Al3Ga2IrSc3, (10-10) thin film, roughly 12 angstroms thick, using the ordered phase's crystallographic axes, outermost gallium atoms replaced by silicon
functional: r2SCAN meta-GGA
vacuum work function: 3.31 eV

(001) ordered Zr0.5Ti0.5N surface (space group #141), 4.4 Å thick film
functional: r2SCAN meta-GGA
vacuum work function: 2.49 eV

HfTi2Te6, neutral Ti vacancy in a sheet, 36-atom cell
functional: DFT (PBEsol)
vacuum work function: 5.08 eV

α-MoB2 (space group P6/mmm), (11-20) surface, 4.5 Å film
functional: r2SCAN+rVV10
vacuum work function: 5.28 eV

Nb2Pt (space group I4/mcm), (101) surface, 8.0 Å film
functional: DFT (PBEsol)
vacuum work function: 4.36 eV

HfRhSi, (100) thin film, approx. thickness 13 Å, Nb instead of the outermost Hf
functional: HISS
remark: doubtful
vacuum work function: 3.68 eV

(110) ordered Mg0.5Zn0.5Sc surface (space group #225), 4.8 Å thick film
functional: BLYP
vacuum work function: 2.69 eV

C2NTe3Y6, (010) thin film, ~11 Å thick ({11-20} of the parent hexagonal lattice), outermost Te replaced by S
functional: DFT (PBEsol)
vacuum work function: 2.98 eV

(11-20) La2SbSe surface (space group #166), 11.1 Å thick film
functional: TM
vacuum work function: 2.95 eV

(100) Au2Cu2SbSn surface (space group #107), 8.3 Å thick film
functional: HISS
vacuum work function: 4.56 eV

(110) Al5CoNiRu3 surface (space group #99), 8.3 Å thick film
functional: BEEF-vdW
vacuum work function: 4.94 eV

(010) CuMnSrTe3 surface (space group #11), 8.3 Å thick film
functional: DFT-LDA
vacuum work function: 4.48 eV

(110) AgLaMgY surface (space group #99), 7.9 Å thick film
functional: vdW-DF-C09
vacuum work function: 2.69 eV

(001) AgAu8In2 surface (space group #71), 17.7 Å thick film
functional: optPBE-vdW
vacuum work function: 4.77 eV

(100) Ir3Rh surface (space group #139), 5.7 Å thick film
functional: HISS
vacuum work function: 5.38 eV

Ti3GaAl2 (space group C2/m), (100) surface, 12.6 Å film
functional: DFT (PBEsol)
vacuum work function: 4.02 eV

(001) AgAlZr surface (space group #63), 10.8 Å thick film
functional: DFT-LDA
vacuum work function: 3.79 eV

TaNiGa (space group I4mm), (100) surface, 11.4 Å film
functional: r2SCAN meta-GGA
vacuum work function: 4.13 eV

AgPt2Zn2, (100) thin film, roughly 7 angstroms thick, using the ordered phase's crystallographic axes, outermost platinum atoms replaced by nickel
functional: r2SCAN meta-GGA
vacuum work function: 4.30 eV

ZrMn2B2 (space group I4/mmm), (100) surface, 10.1 Å film
functional: r2SCAN meta-GGA
vacuum work function: 4.14 eV

(100) GeMg2PtSr surface (space group #107), 4.4 Å thick film
functional: optB88-vdW
vacuum work function: 2.75 eV

Co2PtNi2, (110) film, about 7 Å thick (on the ordered crystal's own axes)
functional: BEEF-vdW
vacuum work function: 5.16 eV

Co2NiRu2Si10, (110) thin film, thickness t ≈ 9 Å (ordered-cell indices)
functional: DFT-LDA
vacuum work function: 5.08 eV

(100) Co2InNb2 surface (space group #127), 14.0 Å thick film
functional: r2SCAN meta-GGA
vacuum work function: 4.15 eV